Task: estimate the PET-OMat-S (machine-learned potential) result for PtAg [P-6m2, hexagonal] (+0.75% axial strain in the [0001] direction).
Answer: cell volume per atom 16.5 Å³/atom